Calculated properties

r2SCAN+rVV10 gives SiMe3F adsorbed on bare Co(0001) (coverage 1.19 per nm², intact) (remark: at best metastable, as a reacted form is lower in r2SCAN+rVV10) a shortest F-Co bond length between adsorbate and surface of 2.31 Å and a largest Δd(Si-F) on adsorption of 0.029 Å.